Computed values

α-cristobalite SiO2(101) with 4.9 single silanols per nm², band of the O-H stretch of OH bonded to C and Hf (one mode per cell) at the reacting site after the step O-HfCl3* + glycol → O-HfCl2(OCH2CH2OH)* + HCl (earlier: HfCl4 binds at O-H and loses Cl as HCl), 1.6 nm² cell
functional: rev-vdW-DF2
remark: the product may have lower forms
mean internuclear distance r of the bonds taking part in the stretch: 0.974 Å